With PBE, we obtain for a Bi-for-Ge substitution in trigonal GeSi2 (P-3m1) (under +1% of biaxial strain in the (0001) plane ({111} on the underlying cubic axes), 1 in 8) a calculated occupied-unoccupied gap of 0.000 eV.

Calculations on the (0001) surface of In3Sr (P63/mmc) (5.0 Å film) with PBEsol (remark: doubtful) yield a mean density of states in a window of roughly ±0.2 eV centred on E_F of 0.649 states/eV per atom.

With PBE, we obtain for the (110) surface of HfNbCN (P4/mmm) (11.2 Å film) a surface energy per unit area of 1.45 J m-2.

With PBE, we obtain for a neutral missing Mn atom in tetragonal Au2Mn (I4/mmm) (27-atom cell) a mean density of states in a window of roughly ±0.4 eV centred on E_F of 0.395 states/eV per atom, a spin polarization near the Fermi level of -19.05 %, a net magnetic moment of the simulation cell (spin only) of 31.95 μ_B and a largest local spin magnetic moment μ_spin of 3.904 μ_B.

Calculations on a neutral missing Ge atom in rhombohedral SnGeSSe (R3m) (28-atom cell) with PBEsol yield a mean outward NN displacement Δr around the defect of 0.119 Å and a largest displacement of a host atom of 0.199 Å.

With LDA, we obtain for the (11-20) surface of Tl3Cl2I (P-6m2) (6.9 Å film) an ionization potential of 5.66 eV.

Calculations on the (10-10) surface of CoNi2Si6 (P-3m1) (6.6 Å film) with r2SCAN yield a mean density of states in a window of roughly ±0.2 eV centred on E_F of 0.494 states/eV per atom.

With rev-vdW-DF2, we obtain for monoclinic BiSb3Se2Te4 (Pm) (remark: doubtful: it includes the strain energy of another functional's geometry) a formation energy per atom of -0.18 eV per atom.